Computed values

ordered PbHf0.5Ti0.5O3 in No. 99; LDA+U; theoretical band gap 2.00 eV